Calculated properties

silver monoxide (space group P42/mmc) by DFT-PBEsol → theoretical density 7.20 g/cm^3, N(E_F) 0.43 per eV per atom; vs experiment: AgO (P21/c): density 7.483 g/cm³ (298 K)
TlC2N3 (space group Imm2) by r²SCAN+rVV10 → theoretical density 4.34 g/cm^3, E_hull (compound itself excluded from the hull) 291 meV per atom, atomisation energy per atom 5.09 eV/atom
Na2TlAs5S9 (space group P1) by r²SCAN+rVV10 → theoretical density 3.66 g/cm^3, atomisation energy per atom 3.24 eV/atom
Pb2CdO2I2 (space group C2/m) by r²SCAN+rVV10 → static dielectric constant 16.5
ThFe3Co2 (space group P6/mmm) by DFT-PBE → site magnetic moment (max.) 2.43 Bohr magnetons, saturation magnetic polarisation J_s 1.22 T, absolute spin polarisation at the Fermi level 69 %, min(E_non-FM) − E_FM 32 meV per magnetic atom
AcRuH3 (space group Pm-3m) by PBEsol with the coupling to phonons → linear specific heat coefficient 6.06 mJ/(mol K²)
skutterudite CeFe4As12 by DFT-r2SCAN → E_f -0.34 eV/atom
lithium aluminum ditelluride (space group Pmc21) by r²SCAN+D4 → net spin moment 0.00 μB/atom
TaI2Br2 (space group Immm) by optB86b-vdW → cell volume per atom 32.4 Å3/atom
ordered Na0.25Li0.75I (space group Pmn21) by DFT-r2SCAN → net spin moment 0.00 μB/atom
K2Zr2Sn2O7 (space group P-3) by DFT-r2SCAN → E_f -2.47 eV/atom
Rb2SnP2 (space group Ibam), temperature: 300 by DFT-r2SCAN → four-phonon contribution to the total scattering rate of heat-carrying phonons at 300 K (BTE, r2SCAN) 16 %, mean free path above which phonons carry half of the heat at 300 K (Boltzmann transport, r²SCAN) 6.9 nm
thortveitite-type Cd2As2O7 (space group C2/m) by DFT-r2SCAN → hole effective mass in the heaviest direction 8.88 m_e, vertical energy spacing from the valence band edge to the next band below 0.48 eV, minimum interband spacing to the next-higher band over near-edge electron states 4.33 eV, minimum VB1–VB2 splitting over states near the VBM 0.31 eV, energy separation between the CBM and the opposite-spin conduction band edge 0.00 eV, energy separation between the VBM and the opposite-spin valence band edge 0.00 eV
Li2LaO2(OH) (space group P21/m) by DFT-HSE06 → E_f -2.31 eV/atom
BaPt2 (space group Fd-3m) by DFT-r2SCAN → cell volume per atom 21.2 Å3/atom
Cu3Au-type NaPb3 by DFT-r2SCAN → net spin moment 0.00 μB/atom
RbMnCl3 (space group Pm-3m) by r²SCAN+U+rVV10 → theoretical density 3.21 g/cm^3, E_hull (compound itself excluded from the hull) -11 meV per atom; vs experiment: RbMnCl3 (hexagonal, P63/mmc): density 3.11 g/cm³ (single crystal)
NaPbAs (space group P63mc) by DFT-r2SCAN → lightest principal electron mass 0.22 m_e, largest principal value of the conduction-band effective mass tensor 0.32 m_e, electron density-of-states effective mass 0.83 m_e, energy of the next band above the CBM at the same k-point, relative to the CBM 1.32 eV, minimum interband spacing to the next-higher band over near-edge electron states 0.91 eV, smallest principal effective mass of holes 0.17 m_e
Hf4Zr4N (space group P3m1) by DFT-r2SCAN → E_f -0.46 eV/atom
NbCrGe (space group P-62m) by DFT-PBE → ω_p,min over all directions 1.46 eV, ħω_p (largest principal component) 2.25 eV, RMS Fermi velocity v_F,rms 1.75 10⁵ m/s, ρ_0λ 30.0 10⁻¹⁶ Ω m², ρλ along the best axis 18.4 10⁻¹⁶ Ω m², product of bulk resistivity and mean free path along the least favourable axis 44.0 10⁻¹⁶ Ω m²
Be(CN)2 (space group P42nm) by optB86b-vdW → E_f -0.12 eV/atom
AgBaO2 (space group Cmcm) by r²SCAN+rVV10 → net spin moment 0.00 μB/atom
LiLu2Al (space group Fm-3m) by DFT-r2SCAN → E_f -0.22 eV/atom
Cu2GaTe2I (space group I-4m2) by the Wannier-Mott model (on r²SCAN's masses and permittivity) → Wannier-Mott exciton radius 68.3 angstrom, exciton binding energy E_b (Wannier–Mott model) 0.011 eV
Th(CN2)2 (space group I4/mmm) by DFT-r2SCAN → cell volume per atom 13.4 Å3/atom
CaGa2Al2 (space group I4/mmm) by DFT-r2SCAN → E_f -0.41 eV/atom
TiV4B4P3 (space group P-6m2) by r²SCAN+rVV10 → cell volume per atom 10.5 Å3/atom
Zn2As2O7 (space group C2/m) by DFT-HSE06 → net spin moment 0.00 μB/atom
LiRaF3 (space group Pm-3m) by HSE06, on the structure from r²SCAN, of the electrons alone, at long wavelengths → n_HSE06 1.578, birefringence Δn calculated with HSE06 0.000
TlZn2SbTe4 (space group P-3m1) by r²SCAN+rVV10 → theoretical density 6.40 g/cm^3, E_hull (compound itself excluded from the hull) 69 meV per atom, atomisation energy per atom 2.64 eV/atom
ordered Hg0.5Zn0.5Se (space group P-4m2) by r²SCAN+rVV10 → hot-electron cooling rate via polar phonon emission 0.243 eV/ps, hot-electron effective mass 0.067 m_e, power loss per hot hole to polar phonons 0.734 eV/ps, hot-carrier effective mass (holes) 0.490 m_e, 1/ε_∞ − 1/ε_0 entering the cooling rate 0.0512
TlCu2Te2 (space group I4/mmm) by r²SCAN+rVV10, for the best-conducting or the mean polarisation → E_pl of the lowest plasmon mode (best-conducting or average polarization) 1.54 eV